Simulation summary

| Formula | Case | Functional | Result |
|---|---|---|---|
| second transition state in the aqueous cleavage of the Si-O bond of Si(CH3)2(OH)-OSiH3 (a cluster model of a low-k organosilicate) by OH⁻ with N(CH3)4⁺ | 3 further explicit waters, etchant at 1 mol/L, its parts already together, associative path; at this point: Si-O breaks | ωB97M-V/SMD//B3LYP-D4 | Si-O Wiberg bond order (bond to the leaving group) 0.22; intrinsic atomic orbital charge on the central Si 1.66 e; intrinsic atomic orbital charge on the leaving O -1.06 e |
| the intermediate in the aqueous cleavage of the Si-O bond of Si(CH3)(OH)2-OSiH3 (a cluster model of a low-k organosilicate) by HF | 6 further explicit waters, etchant at 1 mol/L, associative path; at this point: adduct | ωB97M-V/SMD//B3LYP-D4 | Si-O Wiberg bond order (bond to the leaving group) 0.57; intrinsic atomic orbital charge on the central Si 1.80 e; intrinsic atomic orbital charge on the leaving O -1.04 e; Si-F Wiberg bond order (new bond) 0.38 |
| third transition state in the aqueous cleavage of the Si-O bond of Si(OH)3-OH by H3PO4 | 2 further explicit waters, etchant at 1 mol/L, associative path; at this point: Si-O breaks | ωB97M-V/SMD//B3LYP-D4 | Si-O Wiberg bond order (bond to the leaving group) 0.23; intrinsic atomic orbital charge on the central Si 1.91 e; intrinsic atomic orbital charge on the leaving O -0.73 e |
| the first intermediate in the aqueous cleavage of the Si-O bond of SiF3-OSiF3 (a cluster model of SiO2) by H3PO4 | 3 further explicit waters, etchant at 1 mol/L, associative path; at this point: adduct | ωB97M-V/SMD//B3LYP-D4 | Si-O Wiberg bond order (bond to the leaving group) 0.63; intrinsic atomic orbital charge on the central Si 2.03 e; intrinsic atomic orbital charge on the leaving O -1.02 e |
| the third transition state in the aqueous cleavage of the Si-O bond of Si(NH2)3-OSiH3 (a cluster model of silicon oxynitride) by HF with H3PO4 | 3 further explicit waters, etchant at 1 mol/L, its parts already together, associative path; at this point: H transfer | ωB97M-V/SMD//B3LYP-D4 | Si-O Wiberg bond order (bond to the leaving group) 0.74; intrinsic atomic orbital charge on the central Si 1.90 e; intrinsic atomic orbital charge on the leaving O -1.01 e |
| fourth transition state (TS4) of HF attack on the Si-O bond of the SiO$_{2}$ model cluster SiF$_{3}$-OSi(OH)$_{3}$ in water | 4 further explicit waters, etchant at 1 mol/L, associative path; at this point: Si-O breaks | ωB97M-V/SMD//B3LYP-D4 | Si-O Wiberg bond order (bond to the leaving group) 0.04; intrinsic atomic orbital charge on the central Si 2.06 e; intrinsic atomic orbital charge on the leaving O -0.92 e |
| second transition state (TS2) in the mechanism by which HF cleaves the Si–O bond of SiF$_{3}$-OSiH$_{3}$ (a cluster representing SiO$_{2}$) in water | 4 further explicit waters, etchant at 1 mol/L, associative path; at this point: Si-O forms | ωB97M-V/SMD//B3LYP-D4 | Si-O Wiberg bond order (bond to the leaving group) 0.62; intrinsic atomic orbital charge on the central Si 2.03 e; intrinsic atomic orbital charge on the leaving O -0.99 e; Si-O Wiberg bond order (forming bond) 0.06 |
| first activated complex formed when an aqueous HF$_{2}$⁻ ion breaks the silicon–oxygen bond of the SiO$_{2}$ model compound Si(OSiH$_{3}$)(OH)$_{2}$-OSiH$_{3}$ | 1 further explicit water, etchant at 1 mol/L, associative path; at this point: Si-F forms | ωB97M-V/SMD//B3LYP-D4 | Si-O Wiberg bond order (bond to the leaving group) 0.68; intrinsic atomic orbital charge on the central Si 1.90 e; intrinsic atomic orbital charge on the leaving O -1.02 e; Si-F Wiberg bond order (forming bond) 0.26 |
| first activated complex in the rupture of the Si-O bond of the SiO$_{2}$ model cluster Si(OH)$_{2}$F-OSiH$_{3}$ by H2O in aqueous medium | 4 further explicit waters, in pure water, associative path; at this point: Si-O forms | ωB97M-V/SMD//B3LYP-D4 | Si-O Wiberg bond order (bond to the leaving group) 0.70; intrinsic atomic orbital charge on the central Si 1.94 e; intrinsic atomic orbital charge on the leaving O -1.02 e; Si-O Wiberg bond order (forming bond) 0.25 |
| aqueous-phase TS2 for Si-O bond dissociation of the organosilicate low-k dielectric cluster Si(CH$_{3}$)(OH)$_{2}$-OSi(OH)$_{3}$ by H$_{2}$PO$_{4}$⁻ | 3 further explicit waters, etchant at 1 mol/L, associative path; at this point: Si-O breaks and H transfer | ωB97M-V/SMD//B3LYP-D4 | Si-O Wiberg bond order (bond to the leaving group) 0.35; intrinsic atomic orbital charge on the central Si 1.77 e; intrinsic atomic orbital charge on the leaving O -0.95 e |
| first transition state in the aqueous cleavage of the Si-O bond of SiF2-O in the ring SiF2O(SiH2O)3 (a cluster model of SiO2) by H3PO4 | 3 further explicit waters, etchant at 1 mol/L, associative path; at this point: Si-O forms | ωB97M-V/SMD//B3LYP-D4 | Si-O Wiberg bond order (bond to the leaving group) 0.74; intrinsic atomic orbital charge on the central Si 2.00 e; intrinsic atomic orbital charge on the leaving O -1.01 e; Si-O Wiberg bond order (forming bond) 0.23 |
| first transition state for breaking the Si-O bond between Si(OSiH$_{3}$)$_{3}$ and OSiH$_{3}$ (SiO$_{2}$ cluster model) by OH⁻ in the presence of N(CH$_{3}$)$_{4}$⁺ in water | 3 further explicit waters, etchant at 1 mol/L, its parts already together, associative path; at this point: Si-O forms | ωB97M-V/SMD//B3LYP-D4 | Si-O Wiberg bond order (bond to the leaving group) 0.72; intrinsic atomic orbital charge on the central Si 1.89 e; intrinsic atomic orbital charge on the leaving O -1.00 e; Si-O Wiberg bond order (forming bond) 0.18 |